Simulation summary

## reduced-density amorphous InGaZnO4 (ρ = 4.75 g cm⁻³), O atom (bonded to 2 Ga and 1 Zn; 3.60 Å from the defect) at interstitial H (charge -1; as a hydroxyl; nearest metals Ga at 2.4 Å, Zn at 2.6 Å, In at 2.8 Å, Zn at 3.3 Å and Zn at 3.4 Å)
r2SCAN results
remark: not checked against measurements; a learned potential made the glass; metals trap two of the electrons, and in HSE06 such forms are almost never as stable as charge +1; includes a lasting rearrangement of the glass; without the cell's charged background, about 0.2 eV higher per unit of positive charge; with the core hole its sign may differ
initial-state O 1s core-level shift (CLS) from the mean O binding energy in the defect-free film: -0.12 eV
defect-induced initial-state shift in the O 1s binding energy of the same atom: -0.36 eV